A C-on-O substitution complexed with a vacancy on the O sublattice (C_O–V_O) in ferroelectric orthorhombic hafnia (charge state -4, 3-fold coordinated O site, C1 symmetry) was studied in RPBE at r²SCAN's lattice, where its mean distance from C to 3 Hf neighbours (for the defect's C) equals 2.093 Å.
the gas-phase silylation Cu(P(CH3)3)(acac) + Si2H6 → Cu(P(CH3)3)(SiH3) + SiH3OC(CH3)(CHC(CH3)(O)) (acac: acetylacetonate) was studied in transition-state theory with Eckart tunneling on PBE0-D3(BJ)//ωB97X-D3(BJ) (remark: not checked against measurements), where its log10 of the rate constant in cm³ molecule⁻¹ s⁻¹ (100 °C, high-pressure limit) equals -25.2, its log10 of the rate constant in cm³ molecule⁻¹ s⁻¹ (200 °C, high-pressure limit) equals -23.2, its log10 of the rate constant in cm³ molecule⁻¹ s⁻¹ (300 °C, high-pressure limit) equals -21.9 and its log10 of the rate constant in cm³ molecule⁻¹ s⁻¹ (400 °C, high-pressure limit) equals -20.9.
Within PBE0-D3(BJ)//ωB97X-D3(BJ), the gas-phase dissociative electron attachment e⁻ + GaCl2(iPr-amd) → GaCl2 + iPr-amd⁻ (iPr-amd: N,N'-diisopropylacetamidinato) (remark: not checked against measurements) is found to have a thermochemical threshold energy at 0 K of 2.38 eV.
Within HSE06 on r²SCAN+rVV10 geometries, monoclinic (P21/c) Hf0.5Zr0.5O2 with Be on 3.12% of the cation sites and compensating vacancies on 1.56% of the O sites (clamped to the polar phase's (001) plane at 0% biaxial strain, in its own lowest orientation, one quasi-random Zr16Hf15BeO63 cell) (remark: not checked against measurements) is found to have an energy relative to the polar Pca21 film of -55.1 meV per formula unit.
A C-on-Al substitution complexed with a C-on-Al substitution (C_Al–C_Al) in corundum (aluminum oxide) (charge -2, Ci symmetry, local vibrational mode: the 2nd highest of 5, shared by the defect's C and C) was studied in r2SCAN (remark: its lab check passed, but had no case like this), where its isotope shift of the harmonic wavenumber (¹³C in place of ¹²C at both of the defect's C) equals -31.8 cm-1.
Within HSE06, wurtzite ZnS with Cd on 16.7% of the cation sites (stress-free, one quasi-random Zn40Cd8S48 cell) (remark: not checked against measurements) is found to have a longitudinal sound speed along c at open circuit of 5.61 km/s.
Si(CH₃)(NH₂)₂-NHSiH₃ + NH₄⁺/F⁻ (aqueous Si–N cleavage, SiCN cluster model) (associative mechanism, 3 additional explicit waters, preformed etchant complex at 1 mol/L) was studied in ωB97M-V/SMD//B3LYP-D4 (remark: this method missed its lab check; the change with temperature is unreliable; probably overstates the barrier, as another protonated group would leave first; ωB97M-V's Si-N barriers are far below those from measured etch rates), where its Gibbs energy barrier at 80 °C (largest rise from the reactants or any minimum reached first) equals 67.3 kJ/mol and its log10 of the Eyring rate per bond in s⁻¹ (80 °C, 1 mol/L of preassociated etchant) equals 2.9.
Within binary-encounter-Bethe (BEB) theory on G0W0 levels//ωB97X-D3(BJ), gaseous WF (name: tungsten monofluoride) (remark: not checked against measurements) is found to have a total electron-impact ionization cross section at 70 eV of 7.77 Å², a total electron-impact ionization cross section at 100 eV of 7.54 Å², a total electron-impact ionization cross section at 200 eV of 6.09 Å², a total electron-impact ionization cross section at 500 eV of 3.67 Å² and a total electron-impact ionization cross section at 1000 eV of 2.25 Å².